Calculated properties

* ordered Al<sub>0.5</sub>Ga<sub>0.5</sub>VO<sub>4</sub> (C2/m, monoclinic): DFT-r2SCAN mean atomic volume 11.1 Å³/atom
* Rh<sub>3</sub>In (Pm-3m, cubic), using the Pt<sub>3</sub>In cell parameters: SG4 N(E) within ~0.2 eV of E<sub>F</sub> 1.286 states/eV per atom, average v<sub>F</sub> 2.701 10⁵ m/s